DFT results

DFT-r2SCAN gives Nb$_5$Ta$_2$ [C2/m, #12] a shear modulus of 40.4 GPa, an elastic modulus (E) of 113 GPa, a Poisson's ratio (μ) of 0.40, a density ρ of 10.9 g/cc, a B of 183 GPa and a universal anisotropy of 0.57. DFT-r2SCAN gives CaLa$_3$Rh$_8$ [R3m, #160] a bulk resistivity times mean free path along the axis where the product is largest of 18.0 ×10⁻¹⁶ Ω m².